Calculated properties

rev-vdW-DF2 gives Al3B5N8 (Pm) a formation enthalpy of -1.0 eV/atom.
LDA gives Zr2Ag intermetallic (I4/mmm) a near-Fermi-level density of states (DOS, window half-width ≈ 0.2 eV) of 0.663 states/eV per atom and an average electron speed at the Fermi level of 4.094 10⁵ m/s.
PBE+D3(BJ) predicts that trigonal selenium (P3221) (+0.8% biaxial strain in the (0001) plane) has a length of lattice vector a of 4.092 angstrom, a cell parameter along the c axis of 5.114 angstrom, a crystallographic density D_x of 5.306 g/cc, a mean nearest-neighbor separation of 2.441 angstrom, a shortest Se–neighbor distance in the first coordination shell of 2.441 angstrom and a first-shell Se bond distance (max.) of 2.441 angstrom. In experiments on unstrained Se (hexagonal A8, P3121), a = 4.366, c = 4.954 Å. In experiments on unstrained Se (metallic, P3121), the density is 4.79 g/cm³ (298 K).
PBEsol predicts that half-Heusler ZrNiSn (F-43m) has a length of lattice vector a of 6.070 angstrom, a crystallographic density D_x of 7.978 g/cc, a mean nearest-neighbor separation of 2.628 angstrom, a shortest Sn–neighbor distance in the first coordination shell of 2.628 angstrom and a first-shell Sn bond distance (max.) of 2.628 angstrom. In the lab, ZrNiSn (F-43m) shows a = 6.11 Å (half-Heusler, MgAgAs type) and a density of 7.81 g/cm³ (MgAgAs type, X-ray density, X-ray powder diffraction).
PBE gives NbP (Fm-3m) a near-Fermi-level density of states (DOS, window half-width ≈ 0.2 eV) of 0.731 states/eV per atom and an average electron speed at the Fermi level of 6.781 10⁵ m/s.
PBEsol predicts that Ag2In2SeS3 (C2) has a Debye temperature derived from elastic moduli of 200.3 K.
PBEsol predicts that PbZnSTe (R3m) has a m_e* of 0.42 m_e.
r2SCAN+D4 predicts that cubic cadmium(II) fluoride has a static dielectric constant κ of 8. Measurements on CdF2 (Fm-3m) find a static permittivity of 8.33 (300 K, 100 kHz to 10 MHz).